Task: estimate the DFT (PBEsol) result for BeZn4Se5 in R3m.
Answer: elastic constant C13 39.65 GPa, elastic constant C33 129.3 GPa, elastic constant C44 27.65 GPa, Poisson's ratio (Hill average) 0.299, longitudinal speed of sound in a polycrystal 4.581 km/s and transverse speed of sound in a polycrystal 2.453 km/s

Task: estimate the HSE06 hybrid DFT result for La₃GaO in P4/mmm.
Answer: formation energy -1.34 eV per atom

Q: What does HSE06 hybrid DFT give for Ni₃PtAl₄ in Pmmm (lattice fixed to that of Ru₃PtAl₄)?
A: The computed band gap is 0.00 eV.

Task: estimate the DD-RSH-CAM result for KSnP in R3m.
Answer: computed smallest direct gap 1.515 eV

Q: What does PET-OMat-S (machine-learned potential) give for Ta₂WSi₆ in C222?
A: The volume is 14.3 Å³ per atom.

Q: What does r2SCAN meta-GGA give for α′-gallium sesquisulfide in Cc (uniaxially strained by -0.5% along [010])?
A: The computed band gap is 2.33 eV.
In experiments on unstrained Ga2S3 (Cc), the band gap is 3.2 eV.

Task: estimate the PET-MAD-S 1.6 (machine-learned potential) result for Fr₂WOCl₅ in I4mm ((001) plane strained biaxially by +1%) (remark: without LO-TO splitting).
Answer: highest zone-center phonon frequency 968 cm⁻¹

Task: estimate the r2SCAN meta-GGA result for Ag2Cu3Al3 in R32 (on the lattice of Ag2Zn3Al3).
Answer: density of states within about 0.2 eV of the Fermi level 0.308 states/eV per atom

Task: estimate the HSE06 hybrid DFT result for SrCaNi2Zn in Imm2 (on the lattice of SrCaPd2Zn) (remark: without LO-TO splitting).
Answer: highest zone-center phonon frequency 195 cm⁻¹

Q: What does vdW-DF-cx give for wurtzite-derived Zn₃MoN₄ ((001) plane strained biaxially by -1%)?
A: The energy relative to the unstrained cell is 2.046 meV/atom and the mean in-plane stress, positive in tension is -2.882 GPa.

Task: estimate the HSE06 hybrid DFT result for Y2Ag3Pt3P2 in Fmm2.
Answer: density of states within about 0.4 eV of the Fermi level 0.285 states/eV per atom, highest zone-centre vibration of the computed cell 378.4 cm⁻¹ and energy of mixing from YPt3P and YAg3P in the P4mm structure 95.53 meV/atom

Q: What does HSE06 hybrid DFT give for ScTiAu₂ in P4/mmm?
A: The density of states within about 0.2 eV of the Fermi level is 0.464 states/eV per atom, the spin polarisation near the Fermi level is -10.19 % and the largest spin moment on one atom is 1.242 μB.

Task: estimate the DFT (PBEsol) result for Hf₂ZrTa₃Ti₆ in Cmmm.
Answer: density of states within about 0.4 eV of the Fermi level 1.481 states/eV per atom, shear modulus (Hill average) 31.05 GPa, Young's modulus (Hill average) 85.93 GPa, Poisson's ratio (Hill average) 0.384, longitudinal speed of sound in a polycrystal 4.111 km/s and transverse speed of sound in a polycrystal 1.787 km/s

Task: estimate the r2SCAN meta-GGA result for InAl5P3Sb3 in P3m1.
Answer: formation energy -0.36 eV per atom

Task: estimate the DFT-LDA result for Mg₄HfGeO₈ in F4̄3m.
Answer: computed smallest direct gap 3.317 eV

Task: estimate the r2SCAN meta-GGA result for Tl₂TiBr₆ in C2/m.
Answer: computed band gap 1.64 eV

Task: estimate the SOGGA result for In₃Ga₂AsSb₄ in R3m (uniaxially strained by -1.5% along [0001]) (remark: without LO-TO splitting).
Answer: highest zone-center phonon frequency 242 cm⁻¹

Q: What does DFT-LDA give for TiSnS3Te in P3m1?
A: The volume is 21.4 Å³ per atom.

Q: What does HSE06 hybrid DFT give for BaBi₂O₄ in C2/m?
A: The computed smallest direct gap is 2.716 eV.

Q: What does DFT (PBEsol) give for Hf3SiC in Cmcm?
A: The lowest optical phonon at the zone centre (negative if imaginary) is 94.28 cm⁻¹.

Task: estimate the DFT (PBEsol) result for Sn₇S₃Se₄ in R3m.
Answer: bulk modulus 58 GPa

Task: estimate the PET-OMat-S (machine-learned potential) result for HgMn₃SeTe₃ in P3m1 (lattice fixed to that of HgZn₃SeTe₃) (remark: without LO-TO splitting).
Answer: highest zone-center phonon frequency 227 cm⁻¹

Q: What does r2SCAN meta-GGA give for SrZn₂F₆ in C2/m ((001) plane strained biaxially by -2.4%)?
A: The volume is 14.3 Å³ per atom.

Task: estimate the MACE-MPA-0 (machine-learned potential) result for CaRhCoP₂ in I4̄m2.
Answer: elastic constant C44 58.28 GPa, Poisson's ratio (Hill average) 0.262, longitudinal speed of sound in a polycrystal 5.646 km/s, transverse speed of sound in a polycrystal 3.208 km/s and elastic Debye temperature 431.6 K